r2SCAN linear response run on CaMnTc2O6 in R3 finished: spin-wave stiffness D from linear response = 429 meV Å², mean-field Curie temperature from linear-response theory = 752 K